Formula, System, Functional, Remark, "EB(Mo 3d5/2) (EF = 0, calibrated to one experimental line) [eV]", Mo 3d5/2 relative binding energy (substrate line set to zero) [eV]
"O-covered Mo(110) (0.50 ML, threefold sites, 2×1)", "surface Mo atom (bonded to O and 10 Mo, and to F of the adsorbate; 1.2 Å below the adsorbate-free surface's top heavy atom; one of 2 alike) beside reacted HF (split into F (on Mo) and H (on Mo)), coverage 0.89 per nm²", RPBE ΔSCF on r2SCAN+rVV10 geometries, "its lab check passed, but had no case like this; other products may be lower", 228.12, 0.22